Calculated properties

According to DFT-PBEsol, CoPt2Ni4 (No. 2) has a density of states N(E) averaged over approximately E_F ± 0.4 eV of 1.374 states/eV per atom, a degree of spin polarisation around E_F of -58.79 % and a largest on-site spin moment of 1.850 μB.

At the HSEsol level, the v(Ru)^{×} defect in LaRu2GeP (No. 107) (25-atom cell) shows a density of states N(E) averaged over approximately E_F ± 0.4 eV of 0.358 states/eV per atom.

At the DFT-PBEsol level, the v(Al)^{×} defect (site 3 of 4) in ScHf3Al8 (No. 156) (36-atom cell) shows a density of states N(E) averaged over approximately E_F ± 0.4 eV of 0.535 states/eV per atom.

At the DFT-r2SCAN level, MgYAlGe2 (No. 156) shows a density of states N(E) averaged over approximately E_F ± 0.4 eV of 0.132 states/eV per atom.